Computed values

Q: What does PBEsol give for Al2As5B2Ga2P (C2, No. 5) (remark: doubtful: it relaxed to a cell whose proportions differ from the given one's by over 8%)?
A: The hole effective mass mh* harmonically averaged over directions is 0.201 m_0 and the enthalpy of mixing ΔH_mix from the Imm2 end members GaAlBP3 and GaAlBAs3 is 7.394 meV per atom.

Task: estimate the r2SCAN+rVV10 result for neutral silicon on the carbon site (next to 2 C) in CSi (Amm2, No. 38) (C-rich limit, 48-atom supercell).
Answer: formation enthalpy -0.48 eV